DFT results

Crystal, Case, Functional, Remark, Result
non-crystalline In-Zn oxide of metal composition In:Zn = 1:2, "O atom (bonded to 2 In and 2 Zn; 3.39 Å from the defect) at an O vacancy (charge 0; the missing O was bonded to 2 In and 1 Zn; nearest metals In at 1.6 Å, Zn at 1.6 Å, In at 2.1 Å, Zn at 2.9 Å and Zn at 3.2 Å)", r2SCAN meta-GGA, such values missed their lab check; a learned potential made the glass, ¹⁷O C_Q 1.09 MHz; electric field gradient asymmetry parameter 0.82
non-crystalline In-Ga oxide of metal composition In:Ga = 1:5, "O atom (bonded to 3 Ga; 2.79 Å from the defect) at an O vacancy (charge +2; the missing O was bonded to 2 Ga; nearest metals Ga at 2.7 Å, Ga at 2.7 Å, Ga at 2.9 Å, Ga at 2.9 Å and Ga at 3.4 Å)", HSE06 on r2SCAN geometries, such values missed their lab check; a learned potential made the glass; includes a lasting rearrangement of the glass, ¹⁷O C_Q 6.09 MHz
a-InGaZnO (In:Ga:Zn = 1:1:2), "O atom (bonded to 1 In and 2 Zn; 3.01 Å from the defect) at interstitial H (charge -1; as H on metal; nearest metals Zn at 1.6 Å, Ga at 1.7 Å, Ga at 3.5 Å, In at 3.5 Å and In at 3.6 Å)", HSE06 on r2SCAN geometries, such values missed their lab check; a learned potential made the glass; usually not the lowest form at this charge, ¹⁷O C_Q 4.49 MHz
a-InGaZnO (In:Ga:Zn = 3:1:1), "O atom (bonded to 2 In and 1 Ga at 1.82 to 2.19 Å), defect-free quenched configuration #7", LAK on r2SCAN geometries, such values missed their lab check; a learned potential made the glass, ¹⁷O C_Q 3.51 MHz
a-InGaZnO (In:Ga:Zn = 1:3:2), "O atom (bonded to 1 Ga and 3 Zn; to 1 Ga and 2 Zn without the defect; 3.01 Å from the defect) at an O vacancy (charge +2; the missing O was bonded to 2 Ga and 1 Zn; nearest metals Ga at 1.9 Å, Zn at 2.1 Å, Ga at 2.6 Å, Ga at 3.2 Å and Zn at 3.3 Å)", r2SCAN meta-GGA, such values missed their lab check; a learned potential made the glass, ¹⁷O C_Q 3.87 MHz; electric field gradient asymmetry parameter 0.72
non-crystalline In-Zn oxide of metal composition In:Zn = 1:5, "O atom (neighbours Zn at 1.90 Å (which has 4 O), Zn at 1.93 Å (4 O), Zn at 2.02 Å (4 O), Zn at 2.15 Å (5 O); 2.83 Å from the defect) at interstitial H (charge -1; as H on metal; nearest metals Zn at 1.6 Å, Zn at 1.8 Å, Zn at 2.2 Å, Zn at 3.3 Å and Zn at 3.3 Å)", LAK on r2SCAN geometries, such values missed their lab check; a learned potential made the glass; usually not the lowest form at this charge; includes a lasting rearrangement of the glass, ¹⁷O C_Q -2.46 MHz; electric field gradient asymmetry parameter 0.69
non-crystalline In-Ga oxide of metal composition In:Ga = 1:2, "O atom (bonded to 2 Ga; 3.58 Å from the defect) at an O vacancy (charge +2; the missing O was bonded to 2 In and 1 Ga; nearest metals In at 2.2 Å, In at 2.3 Å, Ga at 2.8 Å, Ga at 3.3 Å and Ga at 3.5 Å)", r2SCAN meta-GGA, such values missed their lab check; a learned potential made the glass; includes a lasting rearrangement of the glass, ¹⁷O C_Q 4.96 MHz; electric field gradient asymmetry parameter 0.89
a-InGaZnO (In:Ga:Zn = 1:4:1), "O atom (bonded to 2 In and 1 Ga; 3.52 Å from the defect) at interstitial H (charge -1; as a hydroxyl; nearest metals Ga at 2.5 Å, Ga at 2.6 Å, In at 2.8 Å, Ga at 2.8 Å and Ga at 3.6 Å)", r2SCAN meta-GGA, "such values missed their lab check; a learned potential made the glass; metals trap two of the electrons, and in HSE06 such forms are almost never as stable as charge +1", ¹⁷O C_Q 4.86 MHz; electric field gradient asymmetry parameter 0.63
am-Ga2O3, "O atom (bonded to 3 Ga at 1.82 to 1.94 Å) (the lower in coupling of 2 such), defect-free quenched configuration #8", r2SCAN with semicore states, such values missed their lab check; a learned potential made the glass, ¹⁷O C_Q 4.26 MHz
amorphous Ga-Zn oxide (Ga:Zn = 1:2), "O atom (bonded to 4 Zn; 3.53 Å from the defect) at an O vacancy (charge +2; the missing O was bonded to 2 Ga and 2 Zn; nearest metals Zn at 2.1 Å, Ga at 2.5 Å, Ga at 2.6 Å, Ga at 2.6 Å and Zn at 2.7 Å)", HSE06 on r2SCAN geometries, such values missed their lab check; a learned potential made the glass, ¹⁷O C_Q 2.23 MHz
non-crystalline In-Ga oxide of metal composition In:Ga = 1:1, "O atom (bonded to 2 In and 1 Ga; 2.87 Å from the defect) at an O vacancy with one H 4.3 Å away (charge -1; as H on metal; the missing O was bonded to 1 In and 2 Ga; the metals nearest to the vacant site are Ga at 1.6 Å, Ga at 1.7 Å, In at 1.8 Å, Ga at 2.7 Å and Ga at 4.2 Å)", HSE06 on r2SCAN geometries, "such values missed their lab check; a learned potential made the glass; metals trap two of the electrons, and in HSE06 such forms are almost never as stable as charge +1", ¹⁷O C_Q 4.45 MHz
non-crystalline Ga-Zn oxide of metal composition Ga:Zn = 5:1, "O atom (bonded to 2 Ga and 1 Zn; 3.05 Å from the defect) at an O vacancy holding two H (charge +2; as one H on metal and a hydroxyl; the missing O was bonded to 3 Ga; nearest metals Ga at 1.8 Å, Ga at 1.8 Å, Ga at 2.5 Å, Ga at 3.3 Å and Ga at 3.4 Å)", HSE06 on r2SCAN geometries, such values missed their lab check; a learned potential made the glass, ¹⁷O C_Q 5.53 MHz
non-crystalline In-Ga oxide of metal composition In:Ga = 3:1, "O atom (bonded to 3 In and 1 Ga; 3.61 Å from the defect) at an O vacancy (charge +2; the missing O was bonded to 2 In and 2 Ga; nearest metals Ga at 2.3 Å, In at 2.3 Å, Ga at 2.4 Å, In at 2.6 Å and Ga at 3.4 Å)", r2SCAN meta-GGA, such values missed their lab check; a learned potential made the glass; includes a lasting rearrangement of the glass, ¹⁷O C_Q -2.68 MHz; electric field gradient asymmetry parameter 0.70
non-crystalline Ga-Zn oxide of metal composition Ga:Zn = 1:1, "O atom (bonded to 1 Ga and 3 Zn; 3.87 Å from the defect) at an O vacancy holding one H (charge +1; as H on metal; the missing O was bonded to 1 Ga and 3 Zn; nearest metals Zn at 1.7 Å, Zn at 2.0 Å, Ga at 2.1 Å, Zn at 2.9 Å and Ga at 3.4 Å)", LAK on r2SCAN geometries, such values missed their lab check; a learned potential made the glass, ¹⁷O C_Q -3.81 MHz
a-InGaZnO (In:Ga:Zn = 5:1:6), "O atom (bonded to 2 In and 2 Zn; 2.80 Å from the defect) at an O vacancy with one H 2.7 Å away (charge -1; as H on metal; the missing O was bonded to 1 In and 3 Zn; the metals nearest to the vacant site are Zn at 1.6 Å, Zn at 1.8 Å, In at 2.0 Å, Zn at 2.2 Å and Zn at 3.1 Å)", LAK on r2SCAN geometries, "such values missed their lab check; a learned potential made the glass; it may ionize in a larger cell; metals trap two of the electrons, and in HSE06 such forms are almost never as stable as charge +1", ¹⁷O C_Q -2.98 MHz
a-InGaZnO (In:Ga:Zn = 3:1:2), "O atom (bonded to 2 In and 1 Zn; to 3 In and 1 Zn without the defect; 1.53 Å from the defect) at interstitial H (charge +1; as a hydroxyl; nearest metals Ga at 2.3 Å, In at 2.7 Å, In at 2.7 Å, In at 2.9 Å and In at 2.9 Å)", LAK on r2SCAN geometries, such values missed their lab check; a learned potential made the glass; includes a lasting rearrangement of the glass, ¹⁷O C_Q 2.60 MHz
a-InGaZnO (In:Ga:Zn = 1:2:1), "O atom (bonded to 1 In, 1 Ga and 2 Zn at 1.86 to 2.34 Å), defect-free quenched configuration #6", LAK on r2SCAN geometries, such values missed their lab check; a learned potential made the glass, ¹⁷O C_Q 2.10 MHz
amorphous In-Ga-Zn oxide (In:Ga:Zn = 1:3:6), "O atom (bonded to 4 Zn; 3.35 Å from the defect) at an O vacancy holding one H (charge +1; as H on metal; the missing O was bonded to 1 Ga and 2 Zn; nearest metals Zn at 1.8 Å, Ga at 1.8 Å, Ga at 2.8 Å, Zn at 2.9 Å and Zn at 3.4 Å)", LAK on r2SCAN geometries, "such values missed their lab check; a learned potential made the glass; the sign means little, as η is near 1", ¹⁷O C_Q -3.08 MHz
non-crystalline Ga-Zn oxide of metal composition Ga:Zn = 1:5, "O atom (bonded to 1 Ga and 3 Zn; 3.67 Å from the defect) at an O vacancy (charge 0; the missing O was bonded to 1 Ga and 2 Zn; nearest metals Ga at 1.5 Å, Zn at 1.5 Å, Zn at 1.8 Å, Ga at 3.1 Å and Zn at 3.2 Å)", LAK on r2SCAN geometries, "such values missed their lab check; a learned potential made the glass; the sign means little, as η is near 1", ¹⁷O C_Q 2.64 MHz
amorphous In-Ga-Zn oxide (In:Ga:Zn = 2:3:1), "O atom (bonded to 2 In and 1 Ga; 2.87 Å from the defect) at an O vacancy (charge +2; the missing O was bonded to 1 In, 2 Ga and 1 Zn; nearest metals Zn at 2.2 Å, Ga at 2.3 Å, Ga at 2.3 Å, In at 2.5 Å and Ga at 3.3 Å)", HSE06 on r2SCAN geometries, such values missed their lab check; a learned potential made the glass; includes a lasting rearrangement of the glass, ¹⁷O C_Q 4.76 MHz
a-InGaZnO (In:Ga:Zn = 2:1:2), "O atom (bonded to 2 In and 1 Ga; to 1 In, 1 Ga and 1 Zn without the defect; 1.96 Å from the defect) at an O vacancy holding one H (charge +1; as H on metal; the missing O was bonded to 2 In and 1 Ga; nearest metals In at 2.0 Å, Ga at 2.0 Å, In at 2.1 Å, Ga at 3.2 Å and Zn at 3.6 Å)", HSE06 on r2SCAN geometries, such values missed their lab check; a learned potential made the glass; includes a lasting rearrangement of the glass, ¹⁷O C_Q 4.96 MHz
non-crystalline Ga-Zn oxide of metal composition Ga:Zn = 2:1, "O atom (bonded to 2 Ga and 1 Zn; 3.53 Å from the defect) at interstitial H (charge -1; as H on metal; nearest metals Ga at 1.6 Å, Zn at 1.8 Å, Zn at 3.0 Å, Ga at 3.4 Å and Ga at 3.4 Å)", r2SCAN meta-GGA, such values missed their lab check; a learned potential made the glass; usually not the lowest form at this charge, ¹⁷O C_Q 5.63 MHz; electric field gradient asymmetry parameter 0.34
a-InGaZnO (In:Ga:Zn = 10:1:1), "O atom (bonded to 3 In and 1 Ga; 2.95 Å from the defect) at an O vacancy holding one H (charge +1; as H on metal; the missing O was bonded to 3 In and 1 Ga; nearest metals Ga at 1.8 Å, In at 2.2 Å, In at 2.5 Å, In at 2.8 Å and In at 3.6 Å)", LAK on r2SCAN geometries, such values missed their lab check; a learned potential made the glass; the structure isn't a minimum in HSE06, ¹⁷O C_Q -2.58 MHz
a-InGaZnO (In:Ga:Zn = 2:1:3), "O atom (bonded to 1 In and 3 Zn; 2.68 Å from the defect) at an O vacancy with one H 2.2 Å away (charge -1; as H on metal; the missing O was bonded to 1 Ga and 2 Zn; the metals nearest to the vacant site are In at 1.6 Å, In at 1.8 Å, Ga at 2.5 Å, Zn at 2.6 Å and Zn at 3.2 Å)", LAK on r2SCAN geometries, "such values missed their lab check; a learned potential made the glass; the structure isn't a minimum in HSE06; metals trap two of the electrons, and in HSE06 such forms are almost never as stable as charge +1; includes a lasting rearrangement of the glass; the sign means little, as η is near 1", ¹⁷O C_Q 1.98 MHz
amorphous In-Ga-Zn oxide (In:Ga:Zn = 2:1:1), "O atom (bonded to 4 In at 2.09 to 2.53 Å), defect-free, quenched sample 8", LAK on r2SCAN geometries, such values missed their lab check; a learned potential made the glass, ¹⁷O C_Q -3.05 MHz
non-crystalline In-Zn oxide of metal composition In:Zn = 2:1, "O atom (bonded to 3 In and 1 Zn at 2.07 to 2.32 Å), defect-free quenched configuration #7", LAK on r2SCAN geometries, such values missed their lab check; a learned potential made the glass, ¹⁷O C_Q -3.65 MHz
amorphous In-Ga-Zn oxide (In:Ga:Zn = 1:1:4), "O atom (bonded to 2 In and 2 Zn; 2.57 Å from the defect) at an O vacancy holding two H (charge 0; as two H on metals; the missing O was bonded to 1 In, 1 Ga and 2 Zn; nearest metals Ga at 1.8 Å, Zn at 2.1 Å, In at 2.4 Å, Zn at 2.6 Å and Ga at 3.3 Å)", r2SCAN meta-GGA, such values missed their lab check; a learned potential made the glass, ¹⁷O C_Q -0.87 MHz; electric field gradient asymmetry parameter 0.77
a-InGaZnO (In:Ga:Zn = 3:2:1), "O atom (bonded to 1 In and 2 Ga; 2.38 Å from the defect) at interstitial H (charge -1; as a hydroxyl; nearest metals In at 2.6 Å, Ga at 2.6 Å, In at 2.6 Å, In at 2.6 Å and Ga at 2.9 Å)", r2SCAN meta-GGA, "such values missed their lab check; a learned potential made the glass; it may ionize in a larger cell; metals trap two of the electrons, and in HSE06 such forms are almost never as stable as charge +1", ¹⁷O C_Q 4.00 MHz; electric field gradient asymmetry parameter 0.51
non-crystalline In-Zn oxide of metal composition In:Zn = 5:1, "O atom (bonded to 3 In; 3.80 Å from the defect) at an O vacancy (charge 0; the missing O was bonded to 3 In; nearest metals In at 1.8 Å, In at 1.9 Å, In at 2.4 Å, Zn at 3.0 Å and In at 3.8 Å)", r2SCAN meta-GGA, such values missed their lab check; a learned potential made the glass, ¹⁷O C_Q 2.85 MHz; electric field gradient asymmetry parameter 0.82
non-crystalline In-Ga oxide of metal composition In:Ga = 2:1, "O atom (bonded to 2 In and 2 Ga; 3.07 Å from the defect) at interstitial H (charge +1; as a hydroxyl; nearest metals Ga at 2.5 Å, In at 2.7 Å, In at 2.8 Å, Ga at 3.1 Å and In at 3.1 Å)", HSE06 on r2SCAN geometries, such values missed their lab check; a learned potential made the glass; includes a lasting rearrangement of the glass, ¹⁷O C_Q 2.22 MHz
a-InGaZnO (In:Ga:Zn = 4:1:1), "O atom (bonded to 3 In and 1 Zn; 3.04 Å from the defect) at an O vacancy (charge +2; the missing O was bonded to 2 In and 1 Zn; nearest metals Zn at 1.9 Å, In at 1.9 Å, In at 2.3 Å, In at 3.1 Å and In at 3.2 Å)", r2SCAN meta-GGA, "such values missed their lab check; a learned potential made the glass; the sign means little, as η is near 1", ¹⁷O C_Q -3.00 MHz; electric field gradient asymmetry parameter 0.94
non-crystalline In-Zn oxide of metal composition In:Zn = 1:3, "O atom (bonded to 4 Zn; 2.97 Å from the defect) at an O vacancy with one H 2.2 Å away (charge -1; as H on metal; the missing O was bonded to 1 In and 3 Zn; the metals nearest to the vacant site are Zn at 1.6 Å, In at 1.9 Å, Zn at 2.1 Å, Zn at 2.2 Å and Zn at 3.2 Å)", r2SCAN meta-GGA, "such values missed their lab check; a learned potential made the glass; the structure isn't a minimum in HSE06; it may ionize in a larger cell; metals trap two of the electrons, and in HSE06 such forms are almost never as stable as charge +1; the sign means little, as η is near 1", ¹⁷O C_Q 1.79 MHz; electric field gradient asymmetry parameter 0.91